First-principles data

* monoclinic hafnium dioxide, sodium dopant on a hafnium site (Na_{Hf}), total spin moment of 2 μB in the +1 charge state and 1 μB in the 0 charge state: HISS (remark: the same atoms are lower as another defect; such values missed their lab check) structural relaxation energy of the q = 0 state from the atomic positions of the q = +1 state 1.70 eV
* bilayer of α-In2Se3 (fourfold side down) in AbBcA BaAcB stacking, stacking written from the bottom layer up, anion sites capitalized: HSE06 on r2SCAN+rVV10 geometries (remark: not checked against measurements; a layer's own planes slip at some shifts, so it may keep its form only by symmetry) theoretical VBM–CBM gap 0.20 eV